Simulation summary

low-density amorphous structure of InGaZnO4 at 5.24 grams per cubic centimetre, O atom (bonded to 1 In, 2 Ga and 1 Zn; 2.87 Å from the defect) at an O vacancy holding one H (charge -1; as H on metal; the missing O was bonded to 2 In and 1 Ga; nearest metals In at 1.6 Å, In at 2.0 Å, In at 2.9 Å, In at 3.5 Å and Ga at 3.5 Å) | HSE06 on r²SCAN geometries (remark: such values missed their lab check; a learned potential made the glass; metals trap two of the electrons, and in HSE06 such forms are almost never as stable as charge +1; the sign means little, as η is near 1) | NQCC C_Q for ¹⁷O 2.88 MHz